1. Sr₂IrVO₆ [No. 87], under biaxial strain of +3% in the (110) plane, other dimensions fixed: r²SCAN calculated energy gap 0.42 eV
2. TiNiAl₂ [No. 225]: PBEsol (remark: doubtful) G_Hill 21.85 GPa, E_VRH 62.11 GPa, elastic stiffness coefficient c11 149.1 GPa, elastic stiffness coefficient c12 123.0 GPa, elastic stiffness coefficient c44 30.89 GPa, polycrystalline Poisson's ratio ν (Hill average) 0.421